crystal & space group & system & theory & remark & result \\
\hline
amorphous Ga-Zn oxide (Ga:Zn = 5:1) & - & O atom (bonded to 2 Ga and 2 Zn; to 1 Ga and 2 Zn without the defect; 3.28 Å from the defect) at interstitial H (charge +1; as a hydroxyl; nearest metals Ga at 2.4 Å, Ga at 2.4 Å, Ga at 2.6 Å, Zn at 2.7 Å and Zn at 3.1 Å) & LAK on r²SCAN geometries & such values missed their lab check; a learned potential made the glass & quadrupole coupling C_Q of ¹⁷O 2.19 MHz \\
InAl3As4 & P-43m & As-site Sn (Sn_As), ordered alloy & DD-RSH-CAM & - & distance from the Sn atom to its nearest neighbour, Al (charge +1) 2.62 Å; displacement of the Sn atom from the lattice site (charge +1) 0.24 Å; distance from the Sn atom to its nearest neighbour, Al (charge 0) 2.60 Å; displacement of the Sn atom from the lattice site (charge 0) 0.09 Å \\
dissociation of adsorbed HCOOH into HCOO* and H* on Ru(10-15) bearing 1.2 2,4-dimethylpentadienyl per nm² & - & 1.69 nm² cell, dmpd: 2,4-dimethylpentadienyl & harmonic transition-state theory on optB88-vdW//rev-vdW-DF2 & the same calculation in rev-vdW-DF2 missed its lab check on clean surfaces' barriers & log10 of the forward rate constant in s⁻¹ (200 °C) 11.2; log10 of the forward rate constant in s⁻¹ (300 °C) 11.7; log10 of the forward rate constant in s⁻¹ (400 °C) 12.1; log10 of the backward rate constant in s⁻¹ (300 °C, per site at unit coverages) -1.0 \\
amorphous Ga-Zn oxide (Ga:Zn = 2:1) & - & O atom (bonded to 1 Ga and 2 Zn; 3.39 Å from the defect) at interstitial H (charge -1; as a hydroxyl; nearest metals Zn at 2.2 Å, Zn at 2.5 Å, Ga at 2.5 Å, Ga at 2.7 Å and Ga at 2.7 Å) & HSE06 on r²SCAN geometries & such values missed their lab check; a learned potential made the glass; the structure isn't a minimum in HSE06; metals trap two of the electrons; includes a lasting rearrangement of the glass & quadrupole coupling C_Q of ¹⁷O 5.92 MHz \\
In-Ga-O in the amorphous phase (In:Ga at. ratio 1:5) & - & In atom (bonded to 5 O and 1 H; to 6 O without the defect; 1.86 Å from the defect) at an O vacancy holding one H (charge -1; as H on metal; the missing O was bonded to 1 In and 2 Ga; nearest metals Ga at 1.3 Å, Ga at 2.0 Å, In at 2.2 Å, Ga at 3.5 Å and Ga at 3.6 Å) & DFT-r2SCAN & not checked against measurements; a learned potential made the glass; metals trap two of the electrons, and in HSE06 such forms are almost never as stable as charge +1; without the cell's charged background, about 0.2 eV higher per unit of positive charge; with the core hole its sign may differ & initial-state In 1s binding-energy shift (relative to its element's mean in the defect-free film) 0.00 eV; initial-state In 1s binding-energy shift (relative to the same atom without the defect) 0.09 eV \\
wurtzite GaN & P6_3mc & Ga-site Rh (Rh_Ga), charge +1, spin 1/2, about C1 symmetry, nucleus: Ga with 4 N at 1.93 to 1.94 Å, 3.27 Å from the atom with the most spin & PBEsol on HSE06 geometries & the isotropic part lacks core polarization & isotropic ⁶⁹Ga hyperfine coupling a 36.6 MHz; axial ⁶⁹Ga hyperfine coupling b (A∥ = a + 2b) 4.37 MHz \\
Cl on O's site in amorphous Ga-Zn oxide (Ga:Zn = 1:1) & - & at an O site originally bonded to Ga at 1.79 Å, Zn at 1.90 Å, Zn at 1.95 Å & HSE06 (relaxed in HSE06) & a learned potential made the glass; not checked against measurements; one site in one model & Fermi level, counted upwards from the conduction band minimum, at which the ion takes two electrons and parts into a neutral O vacancy and a distant ion (charge +1) -0.39 eV \\
baddeleyite-type HfO2 & - & complex of Hf-site Nb and Hf-site Lu (Nb_Hf–Lu_Hf), global-minimum configuration found for each charge state & DFT-HSE06 & the supercell may bias an open shell's anisotropy; not checked against measurements & change in formation energy at a hydrostatic volume change of -1.5% (charge +1, Fermi level at the valence band top) 18 meV; change in formation energy at a hydrostatic volume change of +1.5% (charge +1, Fermi level at the valence band top) -44 meV; change in formation energy at -2% biaxial strain in the (001) plane (charge +1, Fermi level at the valence band top) -7 meV; change in formation energy at +2% biaxial strain in the (001) plane (charge +1, Fermi level at the valence band top) -84 meV; change in formation energy at -1% strain under uniaxial stress along [100] (charge +1, Fermi level at the valence band top) -5 meV; change in formation energy at +1% strain under uniaxial stress along [100] (charge +1, Fermi level at the valence band top) -4 meV \\
unsupported (100) nanosheet comprising 6 cationic layers of orthorhombic Pca21-HfO2 & - & polarization along c, 1×2 supercell of 51 Å², unpassivated, 1 Nb on Hf sites and 1 N on O sites, dopants in the first subsurface cation layer & r²SCAN+rVV10 & not checked against measurements; the doped film is only metastable & mean change on doping in the bond vectors of cation layer 1 (counted from the face near the dopants) 0.08 Å; mean change on doping in the bond vectors of cation layer 2 (counted from the face near the dopants) 0.11 Å; mean change on doping in the bond vectors of cation layer 3 (counted from the face near the dopants) 0.04 Å; mean change on doping in the bond vectors of cation layer 4 (counted from the face near the dopants) 0.01 Å; mean change on doping in the bond vectors of cation layer 5 (counted from the face near the dopants) 0.01 Å; mean change on doping in the bond vectors of cation layer 6 (counted from the face near the dopants) 0.00 Å \\
amorphous phase of In-Ga-Zn-O with 3:2:1 cation stoichiometry & - & O atom (bonded to 3 In; 1.79 Å from the defect) at an O vacancy (charge +2; the missing O was bonded to 4 In; nearest metals In at 2.2 Å, In at 2.4 Å, In at 2.5 Å, In at 2.5 Å and In at 3.0 Å) & HSE06 on r²SCAN geometries & such values missed their lab check; a learned potential made the glass & quadrupole coupling C_Q of ¹⁷O 4.90 MHz \\
solid C12H36AsClN2Si4 (SMILES C[Si](C)(C)N([As](Cl)N([Si](C)(C)C)[Si](C)(C)C)[Si](C)(C)C) & - & crystalline molecular solid, Pbca phase, Z = 8 per primitive cell & rev-vdW-DF2 & - & shortest intermolecular C-H contact 2.89 Å \\
Si dangling bond back-bonded to three Si atoms near the HfO2/Si(001) interface & - & 0.6 Å into the Si from interface 1, the upper (001) face of Si against HfO2, total charge 0, reaction: Si-F + H2O → Si-OH + HF & DFT-r2SCAN & one path at one site in one model; the bonds that change differ from those named; an end point may not be fully relaxed; the path dips below its end; not checked against measurements & energy of the final state relative to the neutral passivated site alone and H2O in the gas 0.27 eV \\
perovskite SrZrO3:Y,F (1 Y_Zr + 1 F_O per 8 f.u.) & - & lowest-energy config. found, stress = 0, SG P1, pseudocubic a ≤ b ≤ c, single domain, 0 K, const. strain & DFT (LDA) & the same calculation in r2SCAN+rVV10 missed its lab check; the cell is polar, so this may be a frozen ferroelectric's response & mean static permittivity 30.7; static permittivity along a 34.9; static permittivity along b 28.5; static permittivity along c 28.6 \\
a single Ru adatom at an A step (with a square microfacet) of Pd(111) & - & - & DFT-PBEsol & the adatom is metastable, as it's lower once it enters or rearranges the surface & energy at the step's foot relative to the terrace -1.269 eV \\
aqueous conversion of [Fe(C7H4O3)(H2O)4]⁺ (octahedral, sextet, ligand bound by 1 carboxyl O and 1 phenolic O) to [Fe(C7H5O3)(OH)(H2O)4]⁺ (octahedral, sextet, ligand bound by 1 carboxyl O, protonated at phenolic O) & - & balanced by liquid water; ligand, in any protonation state: salicylate & ωB97M-V/SMD//B3LYP-D4 with 12 explicit outer waters and a learned potential's vibrations & not checked against measurements; unsure by about 10 kJ/mol & standard Gibbs energy change at 25 °C 34.0 kJ/mol \\
aqueous oxidation of the Si-Si bond of SiH(OH)-SiH2 in the ring SiH(OH)(SiH2)5 (a cluster model of amorphous silicon) by H2O2 & - & stepwise oxidation mechanism, 3 additional explicit waters, etchant concentration 1 mol/L & LC-ωPBE-D3(BJ)/SMD//B3LYP-D4 & this method missed its lab check & Gibbs energy barrier at 25 °C (largest rise from the reactants or any minimum reached first) 106.1 kJ/mol; log10 of the Eyring rate per bond in s⁻¹ (25 °C, 1 mol/L of etchant) -5.8 \\
W(C2H5)F* → WF* + C2H5* on W(110) & - & - & optB88-vdW//rev-vdW-DF2 & this method puts whole depositions too far uphill & reaction energy (each species adsorbed separately) 0.02 eV \\
a regular Si-O bond near the interface of SiO2 on Si0.5Ge0.5(001) strained to Si & - & 0.6 Å into the Si0.5Ge0.5 from interface 1, total charge 0, reaction: Si-O + H2O → Si-OH + H-O & RPBE + transition-state theory with a kT/h prefactor & one path at one site in one model; not checked against measurements & log10 of the zero-point-corrected forward rate per second (at 125 °C) -4.2; log10 of the zero-point-corrected forward rate per second (at 400 °C) 3.0; log10 of the zero-point-corrected reverse rate per second (at 125 °C) 8.3; log10 of the zero-point-corrected reverse rate per second (at 400 °C) 10.4 \\
reaction of BF(CH3)2 with HF to form BF2CH3 and CH4 in the gas phase & - & - & transition-state theory with Eckart tunneling on ωB97M-V//ωB97X-D3(BJ) & this method missed its lab check on rates & log10 of the rate constant in cm³ molecule⁻¹ s⁻¹ (100 °C, high-pressure limit) -25.6; log10 of the rate constant in cm³ molecule⁻¹ s⁻¹ (200 °C, high-pressure limit) -23.0; log10 of the rate constant in cm³ molecule⁻¹ s⁻¹ (300 °C, high-pressure limit) -21.2; log10 of the rate constant in cm³ molecule⁻¹ s⁻¹ (400 °C, high-pressure limit) -19.9 \\
unsupported (001) nanosheet comprising 6 cationic layers of m-Hf0.5Zr0.5O2 (P21/c) & - & Hf and Zr in alternate planes, 2×1 cell, bare, doped with 2 Ga for Hf and 1 O vacancy per 53 Å² cell, dopants in the middle layers & r²SCAN+rVV10 & not checked against measurements; the doped film is only metastable; the k-mesh can miss a band edge & ionisation energy (face with the higher vacuum level before doping) 7.60 eV; ionisation energy (face with the lower vacuum level before doping) 7.36 eV; electron affinity (face with the higher vacuum level before doping) 3.86 eV; electron affinity (face with the lower vacuum level before doping) 3.61 eV; computed band gap (counting any surface states) 3.7 eV \\
COOH adsorbed on Rh(111) precovered with 1.9 (MeCp) per nm² & - & 1.57 nm² cell & optB88-vdW//rev-vdW-DF2 & the same calculation in rev-vdW-DF2 missed its lab check on clean surfaces; the clean surface's cell may differ in width & change in adsorption energy from the clean surface (positive if weaker) -0.15 eV \\
Cp adsorbed on Ir(111) precovered with 3.9 N per nm² & - & A = 1.03 nm² & rev-vdW-DF2 & this method missed its lab check on clean surfaces & formation energy (against CH4(g) and H2(g)) 4.09 eV; change in adsorption energy from the clean surface (positive if weaker) 0.42 eV \\
proton bound to O at the head-to-tail 90° domain wall on (101) in tetragonal PbTiO3 & - & DW area 89 Å² per defect, defect charge state +1, frac. coords. (0, 0.5, 0.5) in the nonpolar parent cell & PBEsol on r²SCAN+rVV10 geometries & not checked against measurements; a lower bound & barrier for the same area of wall without the defect 0.047 eV \\
gas-phase reaction Mo((CH3)3CN)2(N(CH3)2)2 + SiH3OH → Mo((CH3)3CNH)((CH3)3CN)(N(CH3)2)2(OSiH3) & - & second reactant: a molecular model of a lone silanol, in its smallest model; surface modeled: silica & PBE0-D3(BJ)//ωB97X-D3(BJ) & not checked against measurements & reaction enthalpy at 298 K -47.1 kJ/mol \\
P21/c Hf0.75Zr0.25O2 with 6.25% of the cations replaced by Ti & - & fully relaxed, single Hf23Zr7Ti2O64 SQS & HSE06 on r²SCAN+rVV10 geometries & not checked against measurements & energy relative to the polar Pca21 phase -71.9 meV per formula unit \\
gaseous InCp3⁺ & - & doublet, cation of: tris(cyclopentadienyl)indium & ωB97X-D3(BJ) & - & zero-point energy 6.788 eV \\
diffusion of the Al self-interstitial along the coincidence interface of RuAl(110) with Si-terminated 3C-SiC(111) & - & surface cell ratio 13:20, misorientation 16.1°, ε1 = 0.8% and ε2 = -1.3% in SiC & DFT-PBEsol & the same calculation in r2SCAN missed its lab check; an idealized interface; the defect's lowest form includes an antisite, and might come apart & segregation energy from the same defect in bulk RuAl (negative if bound) -3.48 eV \\
gaseous RhH(CH3O)Cl(PF3) & - & - & ωB97X-D3(BJ) & - & dipole moment 3.12 D \\
gas-phase ion-pair formation e⁻ + B(CH2SiMe3)Cl2 → BCl2⁻ + CH2SiMe3⁺ (rearranged) + e⁻ & - & - & CCSD(T)//ωB97X-D3(BJ) & not checked against measurements & thermochemical threshold energy at 0 K 9.73 eV \\
pristine Mo(110) & - & band of the antisymmetric deformation of CH3 bonded to C (the higher in wavenumber of 2 such; 2 modes per cell) at the reacting site after the step ZnEt2 → ZnEt* + Et*, simulation cell of 1.1 nm² & rev-vdW-DF2 & not checked against measurements; the product may have lower forms & infrared intensity (per cell, field normal to the surface) 0.7 km/mol \\
IrSi & Pnma & diffusion of interstitial Cl & PBEsol on rescaled r²SCAN geometries & not checked against measurements; the small cell strains the interstitial, raising its energy; the small cell strains the saddle, raising its energy & migration barrier for diffusion along [010] (without zero-point energy) 0.91 eV; migration barrier for diffusion along [010] (with zero-point energy from r2SCAN) 0.89 eV \\
diffusion of the interstitial C along the coincidence interface of C54 TiSi2(001) with Ta-terminated WC-type TaN(0001) & - & TaN strained -1.2% and -1.8% to fit a 7:19 ratio of surface cells at 4.2° rotation, in the setting with a shortest and c longest & DFT-r2SCAN & this method missed its lab check; an idealized interface; the host has moments that may be an artifact; not relaxed in its magnetic state & migration barrier (along [110]) 1.88 eV; migration barrier (in the plane, perpendicular to [110]) 1.88 eV; migration barrier in the easiest direction minus the bulk's 0.90 eV; migration barrier in the easiest direction minus the bulk's, plus the segregation energy -1.28 eV \\